Mn3Ni2Be20Al5 (C2), wavelength: 633, thickness: 10 by r2SCAN, for the best-conducting or the mean polarisation (remark: above a zero of ε1 at 0.32 eV that is too damped to count) → energy of the lowest plasmon for the best-conducting or the mean polarisation 19.93 eV